PS2Se2Y (P-1, No. 2) / r2SCAN+rVV10 / elastic constant (C11) 74.9 GPa / elastic constant (C12) 16.7 GPa / elastic constant (C13) 17.5 GPa / elastic constant (C22) 62.9 GPa / elastic constant (C23) 10.8 GPa / elastic constant (C33) 25.1 GPa
F11PaPu2 (Ibam, No. 72) / r2SCAN+U / energy above hull 83 meV/atom / density 6.10 g/cm³